Computed values

## M-phase (P21/c) HfO₂ (101) film with 12 layers of metal ions and vacuum on both sides, adsorbate-free
one-shot HSE06 on r2SCAN+rVV10 orbitals and geometries results
remark: not checked against measurements; the k-mesh can miss a band edge
electron affinity (from the bulk band edge, mean of both faces): 1.25 eV